First-principles data

We ran ωB97M-V//ωB97X-D3(BJ) on the gas-phase DEA channel P(SiH₃) + e⁻ → P⁻ + SiH₃ (remark: not checked against measurements) and found that its thermochemical threshold energy at 0 K is 1.94 eV.
We ran r2SCAN-D4//ωB97X-D3(BJ) on the gas-phase dissociative ionization e⁻ + YH(NHMe)2 → Y(NHMe)2 + H⁺ + 2 e⁻ (remark: not checked against measurements) and found that its thermochemical threshold energy at 0 K is 16.56 eV.